Simulation summary

Within HSE06 on r2SCAN geometries, an O atom (bonded to 2 In and 1 Ga; 2.71 Å from the defect) at an O vacancy (charge +2; the missing O was bonded to 4 In; nearest metals In at 2.4 Å, In at 2.4 Å, In at 2.6 Å, In at 2.7 Å and Ga at 3.3 Å) in In-Ga-Zn oxide (amorphous, 3:2:1 metal atomic ratio) (remark: such values missed their lab check; a learned potential made the glass; includes a lasting rearrangement of the glass) is found to have a quadrupole coupling C_Q of ¹⁷O of 5.87 MHz.
An O atom (bonded to 3 Ga; 2.56 Å from the defect) at interstitial H (charge -1; as H on metal; nearest metals Ga at 1.5 Å, Ga at 2.7 Å, Ga at 2.8 Å, Ga at 3.2 Å and Zn at 3.4 Å) in amorphous gallium zinc oxide with an atomic Ga:Zn ratio of 5:1 was studied in HSE06 on r2SCAN geometries (remark: such values missed their lab check; a learned potential made the glass; usually not the lowest form at this charge), where its quadrupole coupling C_Q of ¹⁷O equals 7.01 MHz.
Within LAK on r2SCAN geometries, an O atom (bonded to 2 In and 2 Zn; 2.66 Å from the defect) at interstitial H (charge -1; as H on metal; nearest metals Zn at 1.7 Å, Zn at 1.9 Å, Zn at 2.5 Å, Zn at 2.8 Å and Zn at 3.1 Å) in In-Ga-Zn oxide (amorphous, 2:1:3 metal atomic ratio) (remark: such values missed their lab check; a learned potential made the glass; usually not the lowest form at this charge; includes a lasting rearrangement of the glass) is found to have a quadrupole coupling C_Q of ¹⁷O of -1.85 MHz.
Within HSE06 on r2SCAN geometries, an O atom (bonded to 2 In and 2 Ga at 1.97 to 2.38 Å) in amorphous indium gallium oxide with an atomic In:Ga ratio of 2:1 (no defects, quench #8) (remark: such values missed their lab check; a learned potential made the glass) is found to have a quadrupole coupling C_Q of ¹⁷O of 3.29 MHz.
Within HSE06 on r2SCAN geometries, an O atom (bonded to 2 Ga and 1 Zn; 2.88 Å from the defect) at an O vacancy holding one H (charge +1; as H on metal; the missing O was bonded to 1 Ga and 2 Zn; nearest metals Zn at 1.7 Å, Zn at 2.0 Å, Ga at 2.9 Å, Ga at 3.0 Å and Ga at 3.4 Å) in amorphous gallium zinc oxide with an atomic Ga:Zn ratio of 1:1 (remark: such values missed their lab check; a learned potential made the glass) is found to have a quadrupole coupling C_Q of ¹⁷O of -5.01 MHz.
Within HSE06 on r2SCAN geometries, an O atom (bonded to 2 In and 1 Zn; to 2 In and 1 Ga without the defect; 2.59 Å from the defect) at an O vacancy with one H 4.0 Å away (charge -1; as H on metal; the missing O was bonded to 2 In and 1 Ga; the metals nearest to the vacant site are Zn at 1.7 Å, In at 2.0 Å, In at 2.5 Å, Zn at 3.0 Å and Ga at 3.5 Å) in InGaZnO4 quenched into the amorphous state at 270 K ps⁻¹ (remark: such values missed their lab check; a learned potential made the glass; it may ionize in a larger cell; metals trap two of the electrons, and in HSE06 such forms are almost never as stable as charge +1; the sign means little, as η is near 1) is found to have a quadrupole coupling C_Q of ¹⁷O of 2.60 MHz.
An O atom (bonded to 2 Ga and 2 Zn; 3.46 Å from the defect) at an O vacancy (charge +2; the missing O was bonded to 2 Ga and 1 Zn; nearest metals Zn at 1.7 Å, Ga at 2.2 Å, Ga at 2.6 Å, Ga at 3.1 Å and Zn at 3.1 Å) in amorphous gallium zinc oxide with an atomic Ga:Zn ratio of 2:1 was studied in HSE06 on r2SCAN geometries (remark: such values missed their lab check; a learned potential made the glass; includes a lasting rearrangement of the glass), where its quadrupole coupling C_Q of ¹⁷O equals 2.14 MHz.
An O atom (bonded to 3 Ga; 3.89 Å from the defect) at an O vacancy holding one H (charge +1; as H on metal; the missing O was bonded to 3 Ga; nearest metals Ga at 1.8 Å, Ga at 2.1 Å, Ga at 2.4 Å, Ga at 3.2 Å and Ga at 3.5 Å) in amorphous-phase Ga2O3 was studied in DFT (r2SCAN) (remark: such values missed their lab check; a learned potential made the glass), where its quadrupole coupling C_Q of ¹⁷O equals 5.49 MHz and its field-gradient asymmetry η equals 0.74.
Within DFT (r2SCAN), an O atom (bonded to 1 In and 2 Ga; 3.14 Å from the defect) at an O vacancy holding one H (charge -1; as H on metal; the missing O was bonded to 3 Ga; nearest metals Ga at 1.9 Å, Ga at 2.2 Å, Ga at 2.5 Å, Ga at 2.5 Å and Ga at 2.9 Å) in amorphous In-Ga oxide (In:Ga = 1:2) (remark: such values missed their lab check; a learned potential made the glass; metals trap two of the electrons, and in HSE06 such forms are almost never as stable as charge +1; includes a lasting rearrangement of the glass) is found to have a quadrupole coupling C_Q of ¹⁷O of -5.29 MHz and a field-gradient asymmetry η of 0.43.
Within HSE06 on r2SCAN geometries, an O atom (bonded to 3 Ga; 2.41 Å from the defect) at an O vacancy holding one H (charge -1; as H on metal; the missing O was bonded to 3 Ga; nearest metals Ga at 1.6 Å, Ga at 1.8 Å, Ga at 2.5 Å, Ga at 3.4 Å and Ga at 3.6 Å) in amorphous indium gallium oxide with an atomic In:Ga ratio of 1:5 (remark: such values missed their lab check; a learned potential made the glass; metals trap two of the electrons, and in HSE06 such forms are almost never as stable as charge +1) is found to have a quadrupole coupling C_Q of ¹⁷O of 5.78 MHz.
An O atom (bonded to 3 Ga and 1 Zn; 3.20 Å from the defect) at interstitial H (charge -1; as H on metal; nearest metals Ga at 1.6 Å, Ga at 1.6 Å, Ga at 2.5 Å, Ga at 3.1 Å and Ga at 3.3 Å) in In-Ga-Zn oxide (amorphous, 1:4:1 metal atomic ratio) was studied in DFT (r2SCAN) (remark: such values missed their lab check; a learned potential made the glass; usually not the lowest form at this charge; includes a lasting rearrangement of the glass), where its quadrupole coupling C_Q of ¹⁷O equals 1.17 MHz and its field-gradient asymmetry η equals 0.83.
An O atom (bonded to 2 In and 1 Zn at 1.87 to 2.19 Å) in amorphous indium zinc oxide with an atomic In:Zn ratio of 1:2 (no defects, quench #7) was studied in DFT (r2SCAN) (remark: such values missed their lab check; a learned potential made the glass), where its quadrupole coupling C_Q of ¹⁷O equals -3.22 MHz and its field-gradient asymmetry η equals 0.35.
An O atom (bonded to 3 In at 2.09 to 2.21 Å) in amorphous indium zinc oxide with an atomic In:Zn ratio of 5:1 (no defects, quench #7) was studied in DFT (r2SCAN) (remark: such values missed their lab check; a learned potential made the glass), where its quadrupole coupling C_Q of ¹⁷O equals -2.18 MHz and its field-gradient asymmetry η equals 0.86.
An O atom (bonded to 2 Ga and 1 Zn at 1.83 to 2.03 Å) (the lower in coupling of 2 such) in amorphous Ga-Zn oxide (Ga:Zn = 1:2) (defect-free, quenched sample 6) was studied in HSE06 on r2SCAN geometries (remark: such values missed their lab check; a learned potential made the glass), where its quadrupole coupling C_Q of ¹⁷O equals 5.91 MHz.
Within LAK on r2SCAN geometries, an O atom (bonded to 2 In and 1 Zn; to 3 In and 1 Zn without the defect; 1.62 Å from the defect) at an O vacancy holding two H (charge +2; as one H on metal and a hydroxyl; the missing O was bonded to 2 In and 2 Zn; nearest metals Zn at 1.9 Å, In at 2.1 Å, Zn at 2.6 Å, In at 3.0 Å and In at 3.6 Å) in amorphous In-Zn oxide (In:Zn = 1:1) (remark: such values missed their lab check; a learned potential made the glass) is found to have a quadrupole coupling C_Q of ¹⁷O of 2.70 MHz.